Calculated properties

DFT (r2SCAN) run on Cu2NiO8V2 (space group P2_1/c, no. 14) finished: magnetic moment = 0.0 μ_B/atom